| compound | symmetry | functional | remark | result |
|---|---|---|---|---|
| FePaO4 | I41md | r²SCAN+U | - | largest atomic magnetic moment 4.00 μB; magnetization 0.00 T; magnetic energy difference ΔE = E_other − E_FM (lowest-energy other order) -91 meV per magnetic atom |
| Ho5In3 | P6_3/mcm, no. 193 | r²SCAN | 4f levels left out | theoretical bandgap 0.0 eV |